{"compound": "SiOCH model surface of methylated a-SiO2 (2.8 Si-CH3/nm², 1.4 OH/nm²)", "system": "reaction C-H* + RuO4 → C-(RuO4·H)* at a full inhibitor layer of methanesulfonic acid (bound by MeSO3H + OH* → CH3SO3* + H2O; 0.7 per nm²), cell footprint 1.45 nm², gas pressure set to 10 Pa", "method": "transition-state theory on HSE06-D3(BJ)//r2SCAN+rVV10", "remark": "not checked against measurements; one patch of a glass that a learned potential made; the product can fall back, so it assumes a further step that takes 1 s; the slab may have a lower form; with estimated vibrations", "common logarithm of the net per-site reaction rate in s⁻¹ at 150 °C, competition from other reactions ignored": -7.3, "common logarithm of the net per-site reaction rate in s⁻¹ at 250 °C, competition from other reactions ignored": -5.9, "common logarithm of the net per-site reaction rate in s⁻¹ at 350 °C, competition from other reactions ignored": -4.9}
{"compound": "gaseous SiMe2Et", "system": "name: ethyldimethylsilicon", "method": "ωB97M-V//ωB97X-D3(BJ)", "AEA [eV]": 0.98}
{"compound": "fluorinated rutile SnO2(110), with 9.3 F per nm²", "system": "reaction Sn* + 4 F* + HCl(g) → Sn vacancy + SnF3Cl(g) + HF(g) at a top Sn atom (originally bonded to 5 O and 1 F), 1.29 nm² cell", "method": "rev-vdW-DF2//r2SCAN+rVV10", "remark": "r2SCAN+rVV10 missed its lab check on which materials etch; sensitive to the slab's thickness", "overall reaction energy, normalised to the number of atoms removed [eV]": 4.28}
{"compound": "electron-induced heterolytic cleavage GeBr2I2 → GeBrI2⁺ + Br⁻ in the gas phase", "method": "B2GP-PLYP-D3(BJ)//ωB97X-D3(BJ)", "remark": "not checked against measurements", "thermodynamic threshold (T = 0 K) [eV]": 7.42}
{"compound": "monoclinic P21/c Hf0.5Zr0.5O2(011)", "system": "with water at a chemical potential of -1.0 eV from a free molecule's energy at 0 K, lowest termination found", "method": "r2SCAN+rVV10", "remark": "this method missed its lab check", "surface energy [J/m²]": 1.09}
{"compound": "gaseous MeSH", "system": "name: methanethiol", "method": "ωB97X-D3(BJ)", "zero-point vibrational energy [eV]": 1.267, "lowest harmonic wavenumber ν̃_min [1/cm]": 245, "harmonic wavenumber of the highest-frequency mode [1/cm]": 3171}
{"compound": "fluorinated α-Al2O3(0001), with 10.2 F per nm²", "system": "reaction Al(acac)2* + F* + Sn(acac)2(g) → Al(acac)3* + SnF(acac)(g) at a top Al atom (originally bonded to 3 F and 3 O), in a rebuilt form of the surface, 1.37 nm² cell", "method": "r2SCAN+rVV10", "remark": "not checked against measurements; a state may be metastable; crowded by its periodic images; the starting site has a lower form; the surface has many rebuilt forms, and lower ones may exist", "reaction energy of the ligand's uptake [eV]": -0.06}
{"compound": "amorphous InGaZnO4", "system": "Ga atom (neighbours O at 1.81, 1.83 and 1.86 Å; H at 1.63 Å; nearest metal Zn at 2.69 Å; 1.63 Å from the defect) at an O vacancy holding one H (charge +1; as H on metal; the missing O was bonded to 1 In, 1 Ga and 1 Zn; nearest metals Zn at 2.0 Å, Ga at 2.0 Å, In at 2.5 Å, Ga at 2.7 Å and Ga at 3.1 Å)", "method": "HSE06 ΔSCF on r2SCAN geometries", "remark": "not checked against measurements; a learned potential made the glass; without the cell's charged background, about 0.2 eV higher per unit of positive charge", "XPS chemical shift ΔEb of the Ga 2p level relative to its mean in the defect-free film [eV]": 0.10}
{"compound": "hydrogenated amorphous silicon carbonitride (SiCN:H) with 39% H (modelled as Si36N22C28H54)", "system": "one He atom, at one cell's bottleneck, centred 1.88 Å from the nearest atom of the undisturbed glass, closest contact He to H 2.17 Å", "method": "r2SCAN+rVV10", "remark": "the glass is a bond-switching model", "hop length d over the migration barrier [Å]": 5.2, "largest net host-atom displacement for the hop across the barrier [Å]": 0.3, "single-hop migration barrier from the shallower site (coarser settings) [eV]": 0.09, "hopping barrier for that one jump from its deeper minimum, using coarser settings [eV]": 0.12}
{"compound": "La on Zr's site in a stack of orthorhombic Hf0.5Zr0.5O2 between TiN(111) electrodes", "system": "2.5 Å from the electrode's outer plane at interface 1, at a site bonded to 6 O, 6.3×10¹³ per cm²", "method": "LAK", "remark": "one site in one model; far spins add noise; not checked against measurements", "formation energy for an electron chemical potential equal to the electrode Fermi level, using double-hcp La and hcp Zr as elemental references [eV]": -0.53}
{"compound": "zinc-blende BP", "system": "Na atom occupying a B lattice site, Δμi = 0 for all elements, relative to the elemental phases", "method": "r2SCAN with HSE06 band edges", "remark": "not converged with the cell's size; not checked against measurements", "E_form (EF at midgap) [eV]": 6.48, "preferred defect charge q with the electron chemical potential at mid-gap [e]": 0.00}
{"compound": "amorphous Si3N4 with 4.3 NH2 and 4.3 NH per nm²", "system": "MoCl5 adsorbed on a full inhibitor layer of trichloro(propyl)silane (bound by Si(nPr)Cl3 + H* → SiC3H7Cl2* + HCl; 2.6 per nm²), less one molecule per cell,, 1.16 nm² cell", "method": "optB88-vdW//r2SCAN+rVV10", "remark": "not checked against measurements; one patch of a glass that a learned potential made; the slab has a lower form", "adsorption energy of the intact molecule, negative when bound [eV]": -0.82}
{"compound": "Mg/Ti co-substituted wurtzite AlN with cation-site fractions of 8.33% Mg and 8.33% Ti", "system": "(0001) film, +3% biaxial strain, one Al40Mg4Ti4N48 SQS, single-domain", "method": "r2SCAN+rVV10", "clamped-ion e33 [C/m2]": -0.30, "internal-strain term of e33 [C/m2]": 2.99, "clamped-ion elastic stiffness constant c33 [GPa]": 380}
{"compound": "Ga-P bond breaking by OH⁻(aq) in GaP modeled as a Ga(OH)2(H2O)-PH2 cluster", "system": "1 M etchant, +4 explicit H2O, hydrolytic cleavage", "method": "PBE0-D3(BJ)/SMD//B3LYP-D4", "remark": "this method missed its lab check; includes the metal's uptake of water; the metal may hold too few waters", "G_rel of the reactant complex (RC) at 25 °C, with the infinitely separated reactants set to zero [kJ/mol]": -56.8, "Gibbs energy of the intermediate relative to the separated reactants (with the bond broken and no new group other than water on the metal, 25 °C) [kJ/mol]": 16.4, "free energy of the product complex with respect to the isolated reactants at 25 °C [kJ/mol]": -51.0}
{"compound": "gaseous PF5", "system": "name: phosphorus pentafluoride", "method": "r2SCAN-D4//ωB97X-D3(BJ)", "remark": "this method's mean absolute error is over its lab check's limit", "ionisation energy (vertical) [eV]": 14.13}
{"compound": "Al3O3N (amorphous)", "system": "reaction Al-O + H2O → Al-OH + H-O of one molecule with one Al-O bond, one 1.74 Å bond picked for low TS energy and forming Al–O–Al angles of 117° and 126°, with 3 O and 1 N on the attacked Al and 3 Al on the leaving O", "method": "transition-state theory on r2SCAN+rVV10", "remark": "not checked against measurements; a learned potential made the glass; other bonds change too; includes the molecule's move from another atom, where it may react more easily; the attacked bond doesn't fully break; no tunnelling or back reaction", "log10(A/s⁻¹) at 25 °C (ZPE term included in A)": 14.4, "log10(A/s⁻¹) at 400 °C (ZPE term included in A)": 13.8, "log10(A/s⁻¹) at 900 °C (ZPE term included in A)": 13.8}
{"compound": "gallium antimonide GaSb", "system": "As atom occupying a Ga lattice site", "method": "HSE06", "remark": "an unsure finite-size correction; a charge may not be stable; spin-orbit coupling matters here, and is left out", "(+2/+1) charge transition level above the VBM [eV]": 0.10, "(+2/+1) charge transition level below the CBM [eV]": 0.78}
{"compound": "the gas-phase ion-pair formation e⁻ + SiHFBrI → SiHFBr⁺ + I⁻ + e⁻", "method": "r2SCAN-D4//ωB97X-D3(BJ)", "remark": "not checked against measurements", "thermodynamic threshold (T = 0 K) [eV]": 8.18}
{"compound": "a 6-atom Au cluster on Cu(111)", "system": "unreacted with the surface", "method": "r2SCAN+rVV10", "remark": "this method missed its lab check; a larger cell may hold a lower, longer shape", "energy of the heaped or upright form less the flat-lying form [eV]": 0.44}
{"compound": "a-InZnO (In:Zn = 2:1)", "system": "O atom (bonded to 3 In and 1 Zn at 2.04 to 2.24 Å), no defects, quench #1", "method": "r²SCAN", "remark": "such values missed their lab check; a learned potential made the glass", "¹⁷O quadrupole coupling C_Q (eQV_zz/h) [MHz]": 2.87, "EFG asymmetry parameter η": 0.07}
{"compound": "aqueous conversion of [Co(C3H2O4)2(H2O)2]²⁻ (octahedral, quartet, ligand bound by 4 carboxyl O) to [Co(C3H2O4)2]²⁻ (tetrahedral, quartet, ligand bound by 4 carboxyl O)", "system": "balanced by liquid water; ligand, in any protonation state: malonate", "method": "ωB97M-V/SMD//B3LYP-D4 with no outer waters", "remark": "not checked against measurements", "standard free energy change ΔG° at 25 °C [kJ/mol]": 11.3}
{"compound": "isolated system of one neutral hydrogen atom and one neutral selenium atom", "system": "lowest electronic state found, interaction energy divided by the bare nuclear Coulomb repulsion", "method": "scalar-relativistic r2SCAN", "remark": "not checked against measurements", "screening function φ(0.6 Å)": 0.0577, "screening function φ(0.7 Å)": 0.0384, "screening function φ(0.8 Å)": 0.0235, "screening function φ(0.9 Å)": 0.0124, "screening function φ(1 Å)": 0.00435, "screening function φ(1.1 Å)": -0.00140}
{"compound": "Al(CH3)3 adsorbate on Al-terminated RuAl(100) bearing 16.7 F atoms nm⁻²", "system": "periodic surface cell of 1.07 square nanometres", "method": "rev-vdW-DF2", "remark": "the surface itself rearranges; an adsorbed state may be short-lived", "Al-C bond length of the adsorbed species [Å]": 1.97}
{"compound": "an O vacancy near the interface of amorphous SiO2 on amorphous InGaZnO4", "system": "2.2 Å into the amorphous InGaZnO4 from interface 2, total charge 0, reaction: the O vacancy + H2 → 2 H on its cations", "method": "HISS", "remark": "one path at one site in one model; the products have a lower arrangement; not checked against measurements", "energy change from the isolated neutral site and gaseous H2 to the final state [eV]": 0.14}